1. Ba₂NbSbO₆ in R3: HSE06 hybrid DFT calculated band gap 3.3 eV